{"compound": "orthorhombic FeV2SbO8", "space_group": "Cmmm, no. 65", "system": "gap: own, wavelength: 589, thickness: 500", "method": "r2SCAN+U with independent particles and r2SCAN+U's gap, at long wavelengths", "n(0) (IPA)": 2.59, "long-wavelength birefringence in the independent-particle approximation": 0.191}
{"compound": "RbCdBr3", "space_group": "Pm-3m", "system": "start: HSE06", "method": "GW (G₀W₀@HSE06)", "calculated VBM–CBM gap [eV]": 3.19}
{"compound": "Fe3CrO6", "space_group": "Cm", "method": "r2SCAN+U", "ρ [g/cc]": 4.78, "decomposition energy (negative if stable) [meV/atom]": 65}
{"compound": "cubic SrHfF6", "space_group": "Fm-3m, no. 225", "method": "DD-r2SCANH with spin-orbit coupling", "energy by which the lowest direct gap exceeds the band gap with the DD-r2SCANH functional [eV]": 0.00}
{"compound": "ZnMnFeF6", "space_group": "P42nm", "method": "r2SCAN+U", "E_form [eV/atom]": -2.69}
{"compound": "cubic CsRbPd", "space_group": "F-43m, no. 216", "method": "DFT (r2SCAN)", "calculated VBM–CBM gap [eV]": 1.10}
{"compound": "B1 CrN", "method": "hybrid DFT (HSE06)", "calculated VBM–CBM gap [eV]": 1.47}
{"compound": "rhombohedral K2Na2ZnAs2", "space_group": "R-3m, no. 166", "method": "DFT (r2SCAN)", "cell volume per atom [Å3/atom]": 31.9}